First-principles data

[HSE06 on r2SCAN geometries] indium zinc oxide (amorphous, 2 In per 1 Zn), O atom (bonded to 3 In and 1 Zn; 3.02 Å from the defect) at interstitial H (charge -1; as a hydroxyl; nearest metals Zn at 2.5 Å, Zn at 2.6 Å, Zn at 2.6 Å, In at 2.7 Å and In at 2.8 Å) (remark: such values missed their lab check; a learned potential made the glass; it may ionize in a larger cell; metals trap two of the electrons, and in HSE06 such forms are almost never as stable as charge +1): ¹⁷O C_Q = 2.90 MHz
[PBEsol at r2SCAN's lattice] AlN, H_i–Y_Al center, charge +1, Cs symmetry, local vibrational mode: the 3rd highest of 4, a bend or wag of H across its bond to N: harmonic wavenumber ν̃ = 935 cm⁻¹
[harmonic transition-state theory on RPBE//rev-vdW-DF2] reaction Ru(chd)(CO)3* → Ru(cyclo[CH2CHCHCHCHCH])(CO)3* + H* on Ru(10-15) precovered with 11.8 H per nm², 1.69 nm² cell, chd: 1,3-cyclohexadiene (remark: may be too fast, as any rise to the separated fragments isn't counted): log10 of the reactive uptake coefficient at 300 °C, excluding site blocking by the layer = -20.0
[HISS] a regular Si-O bond near the interface of amorphous Al2O3 on amorphous SiO2, 0.4 Å into the amorphous Al2O3 from interface 1, total charge 0, reaction: Si-O + H2O → Si-OH + H-O (remark: one path at one site in one model; the molecule starts bonded to another atom; not checked against measurements): forward reaction barrier = 2.69 eV, ΔE = E_final − E_initial = 0.74 eV
[HSE] amorphous HfO2 on amorphous Al2O3, Al atom (bonded to 4 O at 1.70 to 1.84 Å; 2.6 Å from the defect's centre; 4.4 Å into the amorphous Al2O3 from the interface) at an O vacancy (charge +2; 5.1 Å into the amorphous Al2O3 from the interface) in a stack (remark: one small model of the interface; includes a wider rearrangement of the stack): q_IAO(Al) in the ground state = 1.38 e
[r2SCAN on HSE06 geometries] monoclinic HfO2 (P2_1/c, no. 14), Vac_O–Sc_Hf center, charge 0, spin 1/2, on the O site with 3 Hf at a mean 2.08 Å, about C1 symmetry, nucleus: O with 2 Hf at 2.02 to 2.04 Å and 1 Sc at 2.12 Å, 3.65 Å from the atom with the most spin: ¹⁷O nuclear quadrupole coupling e²Qq/h = 0.86 MHz, spin density integrated over the atom's Voronoi cell = 0.035 electrons
[r2SCAN with HSE06 band edges] ordered inverse spinel Zn2SnO4 (P4_122, no. 91), Co_Sn defect, in the growth that favours it most, with chemical potentials relative to the elements of -2 eV for Co and -3.41 eV for Sn (remark: not checked against measurements): E_f(q = +1, EF = E_VBM) = 0.23 eV, E_f(q = 0, EF = E_VBM) = 1.19 eV, E_f(q = -1, EF = E_VBM) = 3.17 eV, defect formation energy at mid-gap = 1.19 eV
[GGA-PBEsol] tetragonal TiAl (P4/mmm, no. 123), L10 structure, in compression along [001], other stresses relaxed (remark: not checked against measurements; in r2SCAN an instability sets in before the peak): theoretical compressive strength at the first true-stress peak = 9.82 GPa, nominal compressive strain at the stress maximum = 13 %
[r2SCAN+rVV10] amorphous InGaZnO4 with 6.9 OH per nm², loss peak (mostly the Si-H stretch of SiH3 bonded to O; the lower in wavenumber of 2 such) in the infrared difference spectrum (after less before, reacting groups only, field normal to the surface, 20 cm-1 line width) of the step O-H* + O-SiH3* → (O)2SiH2* + H2 (earlier: SiH3(NiPr2) binds at O-H and loses NiPr2 as HNiPr2), 1.2 nm² cell (remark: not checked against measurements; one small patch, and a learned potential made the glass; the product may have lower forms): IR band strength lost per cell, taken as that of one line with the same peak amplitude = 32 km/mol
[HSE06 (partly with r2SCAN force constants) + T-matrix and Boltzmann transport] 4H-SiC (P63mc), interstitial As, 4H polytype, charge +5, no free-carrier scattering, 1e20 defects/cm³, averaged over directions (remark: the same calculation in r2SCAN missed its lab check on dopants that give free carriers; the defect's scattering is probably a little low; from a small supercell, whose images affect the defect strongly): loss of lattice thermal conductivity (LTC) at room temperature = 63 %, excess thermal resistivity at room temperature = 3.6 m K/kW
[optB86b-vdW] bilayer of GaSe-type Ga2SeTe (Se-Ga-Ga-Te from the bottom) in AbbA CaaC stacking, sites lettered from the bottom, anions in capitals (remark: not checked against measurements): theoretical band gap Eg = 0.84 eV
[r²SCAN] amorphous In-Ga-Zn oxide (In:Ga:Zn = 1:1:4), O atom (bonded to 1 In, 1 Ga and 1 Zn; 3.15 Å from the defect) at an O vacancy (charge +2; the missing O was bonded to 2 In and 2 Zn; nearest metals Zn at 2.2 Å, Zn at 2.2 Å, Ga at 2.7 Å, In at 2.8 Å and In at 2.9 Å) (remark: such values missed their lab check; a learned potential made the glass): ¹⁷O C_Q = 3.40 MHz, asymmetry parameter of the nuclear quadrupole interaction = 0.28
[TASK] an O vacancy with 2 N in place of 2 O beside it near the interface of amorphous Al2O3 on amorphous InGaZnO4, 6.4 Å into the amorphous InGaZnO4 from interface 1 (remark: one site in one model; shallow levels aren't counted; includes a wider rearrangement of the stack): thermodynamically stable charge state with EF at the valence band maximum of amorphous InGaZnO4 = 5 e
[HSE06 (relaxed in HSE06)] Cl_O in amorphous In-Ga-Zn-O (In:Ga:Zn = 2:1:1), at an O site originally bonded to In at 2.02 Å, In at 2.06 Å, In at 2.12 Å, Fermi level at the conduction band minimum, against ½Cl2 and ½O2 (remark: a learned potential made the glass; not checked against measurements; one site in one model): energy required to form the defect in charge state +1 = 1.76 eV
[r2SCAN+rVV10] a single V adatom on Ag(111): adatom–Ag bond length (shortest) at the most stable site = 2.71 angstrom, had at the global-minimum site (zero at the clean surface's outermost atom) = 2.07 angstrom, QTAIM (Bader) charge at the minimum-energy site = 0.65 e, magnitude of the Hirshfeld atomic spin population N↑ − N↓ of the adatom at the minimum-energy site = 3.59 μ_B, energy in the hcp hollow less that in the fcc hollow = 0.008 eV
[RPBE on r2SCAN geometries] WSi2 (I4/mmm), Be on Si's site, rich limits set by the pure elements or spontaneous vacancies, ignoring other compounds (remark: not checked against measurements; may not be converged with the cell's size): dissolution energy of Be from bulk Be (W-rich) = -0.31 eV, dissolution energy of Be from bulk Be (Si-rich) = 0.14 eV